DFT results

monoclinic Mn2CrSe3S [Cm] | r2SCAN meta-GGA | electrons per atom (filled shells, Mn 3d): 5.3 | band centre from the Fermi level (filled shells, Mn 3d): -3.36 eV | electrons per atom (filled shells, Cr 3d): 4.8 | band centre from the Fermi level (filled shells, Cr 3d): -2.48 eV | electrons per atom (filled shells, Se 4p): 4.7 | band centre from the Fermi level (filled shells, Se 4p): -3.23 eV
monoclinic C8H7KO2Se [P2_1/c] | r2SCAN+rVV10 | electrons per atom (filled shells, O 2p): 4.4 | band centre from the valence band top (filled shells, O 2p): -4.85 eV | electrons per atom (filled shells, Se 4p): 4.5 | band centre from the valence band top (filled shells, Se 4p): -0.98 eV